Nb4CrRu3 in P4/mmm, 99Ru Mössbauer spectrum / DFT-r2SCAN / mean isomer shift against Ru metal 0.03 mm/s